Calculated properties

DFT-r2SCAN predicts that Cr at the Σ11 (113)[1-10] symmetric tilt grain boundary of fcc Ir (solute swapped for an Ir atom 1.3 Å from the plane of the boundary, one per 0.86 nm² of boundary area) (remark: this method missed its lab check) has an impurity segregation energy with respect to the substitutional position in bulk Ir (negative = attractive) of 0.00 eV.